Computed values

Task: estimate the transition-state theory on RPBE//r2SCAN+rVV10 result for the etch step (*Si)3SiH + Cl2(g) → (*Si)3SiCl + HCl(g) (Cl2 replacing H) on Si(111) with a full layer of H, one on each top Si atom (simulation cell with a 1.15 nm² cross-section parallel to the surface) (remark: r2SCAN+rVV10 missed its lab check on barriers; a lower path may exist).
Answer: log10 of the pseudo-first-order rate constant in s⁻¹ per free site, from the gas at 1 Torr and 25 °C -7.1, log10 of the pseudo-first-order rate constant in s⁻¹ per free site, from the gas at 1 Torr and 250 °C -2.7 and log10 of the pseudo-first-order rate constant in s⁻¹ per free site, from the gas at 1 Torr and 600 °C -0.2

Q: What does transition-state theory on HSE06-D3(BJ)//r2SCAN+rVV10 give for the reaction O-SiH(NMe2)2* + O3 → O-Si(NMe2)2(OOOH)* (oxidant's insertion; following O-H* + SiH(NMe2)3 → O-SiH(NMe2)2* + HNMe2; the grafted Si is bonded to one O of the surface) on silanol-terminated SiO2(101) in the α-cristobalite structure, αOH = 4.9 OH/nm² (single silanols only) (cell cross-section 1.63 nm² parallel to the surface) (remark: not checked against measurements; one determinant describes ozone poorly)?
A: The lg(r/s⁻¹) per free surface site, gas → TS, 1 Torr, 100 °C is 2.4, the lg(r/s⁻¹) per free surface site, gas → TS, 1 Torr, 200 °C is 2.5, the lg(r/s⁻¹) per free surface site, gas → TS, 1 Torr, 300 °C is 2.6, the lg(r/s⁻¹) per free surface site, gas → TS, 1 Torr, 400 °C is 2.7, the log10(k/s⁻¹) from the adsorbed state at 100 °C is 11.1 and the log10(k/s⁻¹) from the adsorbed state at 200 °C is 11.7.